Computed values

## otherwise H-passivated Si(110) surface, reaction Cl* + H* → HCl(g) (recombinative desorption) at two bonded surface atoms (Si-Cl and Si-H), 1.25 nm² simulation cell
RPBE//r²SCAN+rVV10 results
remark: not checked against measurements
energy of reaction to the separated products: 2.44 eV
reaction energy to the adsorbed products, before desorption: 2.53 eV
desorption energy of the gaseous product: -0.09 eV

## non-crystalline InGaZnO4, Zn atom (neighbours O at 1.93, 1.98 and 2.02 Å; H at 1.66 Å; nearest metal Ga at 2.89 Å; 1.66 Å from the defect) at interstitial H (charge -1; as H on metal; nearest metals Zn at 1.7 Å, Zn at 1.7 Å, Ga at 2.2 Å, In at 2.8 Å and In at 3.0 Å)
HSE06 ΔSCF on r²SCAN geometries results
remark: not checked against measurements; a learned potential made the glass; usually not the lowest form at this charge; without the cell's charged background, about 0.2 eV higher per unit of positive charge
Zn 2p core-level shift (CLS) from the mean Zn binding energy in the pristine film: 0.13 eV

## the gas-phase reaction InCl2(NHiPr) → InHCl2 + HN=CMe2
r²SCAN-D4//PBE0-D3(BJ) results
remark: not checked against measurements
enthalpy change of the reaction at 298 K: 81.8 kJ mol⁻¹

## clean 2×1 Si(001) with all top-layer sites occupied by germanium, reaction Al (adatom) + Ge (top layer) → Al (top layer) + Ge (adatom) (an adatom's exchange into the top layer), 2.36 nm² simulation cell
r²SCAN+rVV10 results
zero-point correction to the activation barrier: -0.02 eV
ZPE(final state) − ZPE(initial state): 0.00 eV

## ruthenium adatom on platinum (100)
r²SCAN+rVV10 results
energy change on exchange with a surface atom: 0.028 eV

## loss of one H atom from adsorbed CHNH2 to the surface, forming CHNH* and H*, on Al-terminated CuAl2(001) (θ phase)
r²SCAN+rVV10//rev-vdW-DF2 results
remark: the same calculation in rev-vdW-DF2 missed its lab check
forward activation barrier from the adsorbed reactant: 1.46 eV

## a-InZnO (In:Zn = 1:5), Zn atom (bonded to 4 O; 3.62 Å from the defect) at an O vacancy holding two H (charge +2; as one H on metal and a hydroxyl; the missing O was bonded to 3 In; nearest metals In at 2.1 Å, In at 2.2 Å, In at 2.9 Å, Zn at 3.5 Å and In at 3.6 Å)
DFT-r2SCAN results
remark: not checked against measurements; a learned potential made the glass; without the cell's charged background, about 0.2 eV higher per unit of positive charge; with the core hole its sign may differ
ΔE_B(Zn 1s, initial state) with respect to the pristine-film Zn average: -0.22 eV
defect-induced initial-state shift in the Zn 1s binding energy of the same atom: 0.07 eV

## amorphous multicomponent oxide with In, Ga and Zn cations in a mole ratio of 2:1:1, O atom (bonded to 1 In, 1 Ga and 1 Zn; 2.97 Å from the defect) at an O vacancy holding one H (charge -1; as H on metal; the missing O was bonded to 1 In and 2 Ga; nearest metals Ga at 1.8 Å, In at 2.1 Å, Ga at 2.7 Å, In at 3.2 Å and Zn at 3.3 Å)
DFT-r2SCAN results
remark: such values missed their lab check; a learned potential made the glass; it may ionize in a larger cell; metals trap two of the electrons, and in HSE06 such forms are almost never as stable as charge +1; includes a lasting rearrangement of the glass
NQCC C_Q for ¹⁷O: 5.26 MHz
asymmetry η_Q of the quadrupole coupling tensor: 0.74

## amorphous Al2O3 with 7.2 OH/nm², reaction HexSH → C6H13S* + H* (by S-H scission; HexSH = hexanethiol), 1.11 nm² periodic slab model
r²SCAN+rVV10 results
remark: one patch of a glass that a learned potential made; the slab has a lower form
length of the new H-O bond in the product: 0.98 Å
length of the new S-Al bond in the product: 2.24 Å

## pair of bare W(110) and, as its reference, amorphous SiO2 with 4.1 OH/nm², initial uptake of MoOCl4 after the inhibitor 3-hexyne (100 Pa; a full layer wherever it stays), precursor pressure at the surface 10 Pa
transition-state theory on rev-vdW-DF2//r²SCAN+rVV10 (no better than guessing on published processes) results
remark: this method missed its lab check on sticking probabilities; first steps on ideal surfaces, not a film's selectivity; one patch of a glass that a learned potential made; the limits are for a further step that takes 1 s or no time; the slab has a lower form; this approach missed its lab check on selectivity; uptake on W(110) is rough
lower bound on the base-10 logarithm of the uptake rate on W(110) relative to SiO2 at 250 °C: -5.3
lower bound on the base-10 logarithm of the uptake rate on W(110) relative to SiO2 at 400 °C: -7.1
lower bound on the base-10 logarithm of the uptake rate on W(110) relative to SiO2 at 550 °C: -8.2
upper limit of log10(R_W(110)/R_SiO2) for uptake at 250 °C: -3.1
upper limit of log10(R_W(110)/R_SiO2) for uptake at 400 °C: -2.5
upper limit of log10(R_W(110)/R_SiO2) for uptake at 550 °C: -2.0

## a free-standing (112) film of 8 cation layers cut from tetragonal (P42/nmc) HfO2, indexed on a 3.6 × 3.6 × 5.2 Å cell, with 1 × (3 O replaced by 2 N) on each face per 36 Å² cell
HSE06 on r²SCAN+rVV10 geometries results
remark: not checked against measurements; the film left that phase as it relaxed, and what it became depends on the search
surface excess energy per unit area, averaged over the top and bottom surfaces and referenced to the crystal and free NH3 and H2O at 0 K: 3.046 J/m²
energy above the monoclinic bulk (space group P21/c), with NH3 and H2O referenced to the free molecules at 0 K: 1019.0 meV per cation
net energy cost per swap of 3 O in the bare film for 2 N, supplied by NH3 with loss of H2O (negative if downhill): 3.085 eV
abs(E_vac(top face) − E_vac(bottom face)): 0.03 eV

## 3C-SiC, Fe interstitial
DFT-HSE06 results
shortest Fe–Si separation, defect charge +2: 2.09 Å
shortest Fe–C separation, defect charge 0: 1.84 Å

## amorphous multicomponent oxide with In, Ga and Zn cations in a mole ratio of 2:2:1, O atom (bonded to 2 Ga and 1 Zn; 2.89 Å from the defect) at interstitial H (charge -1; as a hydroxyl; nearest metals Ga at 2.3 Å, In at 2.7 Å, Ga at 2.9 Å, In at 2.9 Å and Ga at 2.9 Å)
HSE06 on r²SCAN geometries results
remark: such values missed their lab check; a learned potential made the glass; metals trap two of the electrons, and in HSE06 such forms are almost never as stable as charge +1
NQCC C_Q for ¹⁷O: 6.11 MHz

## Ti adatom on a free-standing 1T-PtSe2 monolayer containing a single top-layer Se vacancy, as adsorbed, incident from above
r²SCAN+rVV10 results
remark: this method missed its lab check
height above the mid-plane of the sheet: 1.08 Å

## fluorinated ZnO(10-10) in the wurtzite structure, 11.9×10¹⁴ F/cm², ligand transfer F* + AlCl(CH3)2 → CH3* + AlFCl(CH3), which hands CH3 to a top Zn atom (originally bonded to 4 F and 1 O), in-plane supercell area: 1.34 nm2
transition-state theory on HSE06-D3(BJ)//r²SCAN+rVV10 results
remark: r2SCAN+rVV10 missed its lab check on barriers; a higher saddle may lie on the way; a lower path may exist; the products lie above the transition state; the surface is metastable, as it has a lower form
log10 of the unimolecular rate constant in s⁻¹ at 150 °C, adsorbed state to transition state: -1.1
log10 of the unimolecular rate constant in s⁻¹ at 250 °C, adsorbed state to transition state: 1.6
log10 of the unimolecular rate constant in s⁻¹ at 350 °C, adsorbed state to transition state: 3.3

## antipolar orthorhombic (Pbca) HfO2 with Ce on 12.5% of the cation sites, with the dopants filling adjacent cation planes in turn, normal to the polar phase's c axis, no external stress, supercell composition Hf28Ce4O64
DFT-r2SCAN results
remark: not checked against measurements
ΔE relative to the polar Pca2_1 phase: -11.5 meV per formula unit

## CCHCHCHC* → CCHCCHC* + H* on Ru(0001)
r²SCAN+rVV10//rev-vdW-DF2 results
remark: the same calculation in rev-vdW-DF2 missed its lab check
forward activation barrier from the adsorbed reactant: 1.18 eV

## gas-phase dissociative ionization e⁻ + CoMe(CO)4 → CoMe(CO)3 + CO⁺ + 2 e⁻
PBE0-D3(BJ)//ωB97X-D3(BJ) results
remark: not checked against measurements; a ground state's spin is unsure
thermochemical onset at 0 K: 15.23 eV

## one sodium atom on an unsupported 1T-SnS2 monolayer with two sulfur vacancies, one on each side, at the closest possible distance
r²SCAN+rVV10 results
remark: this method missed its lab check; a site away from the opening is lower
adsorption energy at the most stable site, relative to the isolated atom (positive = bound): 2.33 eV
energy of the Na atom at its global minimum site, bulk Na as reference: -1.19 eV
relative energy of the deepest site (zero: adatom on pristine sheet): 0.04 eV

## Cu (space group Fm-3m, no. 225), F_Cu + H_i defect complex, 108-site supercell, pair distance 2.40 Å, no shared host neighbors, H coordinated to 5 Cu
RPBE on rescaled r²SCAN geometries results
remark: not checked against measurements
E_bind (> 0 attractive, < 0 repulsive): 0.236 eV

## the reaction Mo(N(CH3)2)4(g) + 2 SiH3CH3(g) → MoSi2(s) + 2 HN(CH3)2(g) + 2 CH3NCH2(g) + 2 H2(g) + 2 CH4(g)
CCSD(T) with measured sublimation enthalpies and rev-vdW-DF2's formation energy of the solid results
ΔH_r at 298 K: -2.44 eV

## amorphous SiO2 with 4.1 OH/nm², reaction [C8H11O2Si]* + Mo(CO)6 → [C8H11O2Si]Mo(CO)5* + CO at a full inhibitor layer of trimethoxy(phenyl)silane (bound by SiPh(OMe)3 + H* → SiC8H11O2* + CH4O; 2.1 per nm²), 1.45 nm² periodic slab model
optB88-vdW//r²SCAN+rVV10 results
remark: not checked against measurements; one patch of a glass that a learned potential made; the slab has a lower form
energy of the transition state with respect to the separated reactants: 0.41 eV
reaction barrier from the adsorbed state: 1.23 eV
reaction energy from the separated reactants to the adsorbed products: -0.04 eV
E(separated products) − E(separated reactants): 0.27 eV

## BN (space group F-43m, no. 216), [100] tensile deformation with full transverse and shear relaxation
DFT-r2SCAN results
remark: past the first instability in r2SCAN
volumetric strain at a tensile strain of 42.5%: 46.1 %
volumetric strain at a tensile strain of 45%: 49.9 %
volumetric strain at a tensile strain of 47.5%: 53.9 %
volumetric strain at a tensile strain of 50%: 57.9 %
volumetric strain at a tensile strain of 52.5%: 62.0 %

## bare Mo(110), reaction Mo(PhEt)2 → C16H19Mo* + H* (by C-H scission; Mo(PhEt)2 = bis(ethylbenzene)molybdenum) at a full inhibitor layer of butylphosphonic acid (bound by BuPO3H2 → PC4H10O3* + ½ H2; 5.9 per nm²), 1.54 nm² cell
rev-vdW-DF2//r²SCAN+rVV10 results
remark: not checked against measurements; from a constrained structure, not a true saddle; the inhibitors move aside, over an unknown barrier
energy of the transition state with respect to the separated reactants: 10.93 eV
reaction barrier from the adsorbed state: 11.37 eV
shift of the transition-state energy by the inhibitor, inhibited less uninhibited surface, each at its best site: 14.02 eV